formula  symmetry  case  method  calculated smallest direct gap [eV]
Pb4SrTe5  R-3m  -  HSE  1.469
KAgPtF6  P312  +1% biaxial strain in the (0001) plane  OFR2  2.211